Simulation summary

According to DFT (PBEsol), PdAg (space group P2_1/m) has an average Pd-site bond length (12 nearest neighbors) of 2.800 Å.

At the r2SCAN meta-GGA level, ZnPdAg3 (space group Cm) shows an average Pd-site bond length (12 nearest neighbors) of 2.839 Å.

According to r2SCAN meta-GGA, TaPd6Ni2 (space group C2/m) has an average Pd-site bond length (12 nearest neighbors) of 2.727 Å.

According to DFT (PBEsol), Fe2Pt3Pd2 (space group C2/m) has an average Pd-site bond length (12 nearest neighbors) of 2.716 Å.

At the DFT (PBEsol) level, Pd4PtNi5 (space group C2/m) shows an average Pd-site bond length (12 nearest neighbors) of 2.626 Å.

At the r2SCAN meta-GGA level, Cu4PdSn (space group C2) shows an average Pd-site bond length (12 nearest neighbors) of 2.688 Å.

At the r2SCAN meta-GGA level, FePd2Co2Pt4 (space group Cm) shows an average Pd-site bond length (12 nearest neighbors) of 2.721 Å.